Simulation summary

monoclinic HfO<sub>2</sub>, Zr<sub>Hf</sub>-V<sub>O</sub> pair, charge -2, on the O site with 4 Hf at 2.14 to 2.25 Å, atom: O with 2 Hf at 1.99 to 2.08 Å and 1 Zr at 2.14 Å, 2.1 Å from the defect / PBEsol ΔSCF on r2SCAN geometries (remark: such values missed their lab check; the ground state's spin is unsure) / ΔE<sub>B</sub>(O 1s) relative to the same site in the perfect lattice: -0.71 eV / O 1s core-level binding energy shift relative to the average over O sites in the perfect crystal: -0.95 eV
Ta(CH<sub>3</sub>)<sub>3</sub>Cl<sub>2</sub>* → Ta(CH<sub>2</sub>)(CH<sub>3</sub>)<sub>2</sub>Cl<sub>2</sub>* + H* over Al-terminated Al<sub>3</sub>Ta(110) in the presence of 7.2 CH<sub>3</sub> per nm², 1.4 nm² cell / harmonic transition-state theory on rev-vdW-DF2 (remark: this method missed its lab check on clean surfaces' barriers; the layer has a lower arrangement that the search missed; a lower path may have been missed; may be too fast, as any rise to the separated fragments isn't counted) / log10(k<sub>f</sub>/s⁻¹) at 200 °C: -5.2 / log10(k<sub>f</sub>/s⁻¹) at 300 °C: -2.3 / log10(k<sub>f</sub>/s⁻¹) at 400 °C: -0.2 / log10 of the reactive sticking coefficient at 300 °C, neglecting site blocking by the layer: -16.9
Ce-doped InGaZnO<sub>4</sub> (R3m, 11.1% of Zn sites substituted, 1.4×10²¹ cm⁻³), crystal with Ga and Zn in separate layers, periodic array of neutral dopants, at the undoped r2SCAN lattice, no spin-orbit coupling / HSE06 on r2SCAN geometries (remark: not checked against measurements) / Fermi level position above the conduction band edge of the undoped host in the rigid-band approximation (RBA) at the same electron count: 1.329 eV / rigid-band density of states at the Fermi level of the undoped host at the same electron concentration: 2e+21 per eV per cm³
HfO2/SiO2 on Si0.75Ge0.25(001) strained to Si, Si atom (bonded to 3 Si at 2.30 to 2.34 Å and 1 Ge at 2.37 Å; 4.1 Å from the defect's centre; 6.0 Å into the Si0.75Ge0.25 from the Si0.75Ge0.25/SiO2 interface at the channel's upper face) at C on Si's site with added H (charge -1; 3.0 Å into the Si0.75Ge0.25 from the Si0.75Ge0.25/SiO2 interface at the channel's upper face) in a stack / HSE06 ΔSCF (remark: atoms' shifts narrowly missed their lab check; one small model of the interface; the alloy is an ordered stand-in; the frozen core made Si's shifts 12% too large in test molecules) / Si 2p chemical shift relative to the same atom in the absence of the defect: -0.58 eV
Ru<sub>2</sub>Si [Pnma, no. 62], free-standing (010) slab, 0.8 nm thick,, 4 atomic layers / PBEsol + non-self-consistent spin-orbit coupling on rescaled r2SCAN geometries / electronic density of states at the Fermi energy, N(E<sub>F</sub>): 0.550 states/(eV atom)
Si, As<sub>Si</sub>-Ni<sub>i</sub> pair, net spin 0 μB at charge +1 and 1 μB at charge 0 / r²SCAN (remark: the pair isn't bound at some charges; depends on the cell's size) / configuration coordinate displacement ΔQ for the +1/0 transition: 0.56 amu^½ Å / maximum atomic displacement between charge states +1 and 0: 0.06 angstrom
the reaction Rh(C2H4)2(Cp)* → Rh(C2H4)2* + (Cp)* on Rh(111) precovered with 5.1 H per nm², 1.57 nm² cell / optB88-vdW//rev-vdW-DF2 (remark: the same calculation in rev-vdW-DF2 missed its lab check on clean surfaces' barriers; the path may rise further; only an estimate, as no saddle converged) / E<sub>TS</sub> − E<sub>IS</sub>, with the adsorbed reactant as initial state: 0.68 eV
monoclinic Ga<sub>2</sub>O<sub>3</sub>, Fe<sub>Ga</sub>-Zr<sub>Ga</sub> pair, charge +1, spin 5/2, on the Ga site with 6 O at a mean 2.00 Å and the Ga site with 6 O at a mean 2.00 Å, about C1 symmetry, nucleus: Zr with 6 O at 2.01 to 2.17 Å, part of the defect, 3.13 Å from the atom with the most spin / r2SCAN on HSE06 geometries / Voronoi atomic spin population ρ: 0.003 electrons
MoTe<sub>2</sub> [P6<sub>3</sub>/mmc, no. 194], 2H polytype / r2SCAN+rVV10 / Bader charge of Te on the site beside 3 Mo: -0.32 e / Bader charge of Mo on the site beside 6 Te: 0.64 e
zinc-blende CdTe [F-43m], Na on Cd's site next to a vacancy of Cd, in its lowest form at each charge / DD-r2SCAN (remark: the pair may not be bound; not checked against measurements) / lowest eigenvalue of the elastic dipole tensor in charge state -3, with the Fermi level at the VBM (positive for lattice expansion): -5.2 eV / intermediate principal double-force moment of the defect (elastic dipole, positive = expansive), charge -3, Fermi level at the top of the valence band: -5.1 eV / largest principal value of the elastic dipole tensor in charge state -3 with the Fermi level at the VBM (positive for lattice expansion): -4.8 eV
the aqueous oxidation of the Si-As bond of SiH2(OH)-AsH2 (a cluster model of arsenic-doped silicon) by H2O2 with HF, 3 further explicit waters, etchant at 1 mol/L, its parts already together, multistep oxidation / LC-ωPBE-D3(BJ)/SMD//B3LYP-D4 (remark: this method missed its lab check; no saddle was found, so a constrained structure stands in for it; in ωB97M-V/SMD it lies below a neighboring minimum, so is no barrier from that side) / relative Gibbs energy of TS1 (Si-O bond forming and H transfer, 25 °C, separated reactants taken as zero): 84.9 kJ mol⁻¹
hafnon (HfSiO<sub>4</sub>), point defect Ta<sub>i</sub> / DD-RSH-CAM (remark: a lower state may be missing; spin-orbit coupling matters here, and is left out; less sure for a partly filled d or f shell; an unsure finite-size correction; this method missed its lab check) / (5+/4+) defect level above the top of the valence band: 3.34 eV / (5+/4+) defect level below the bottom of the conduction band: 5.55 eV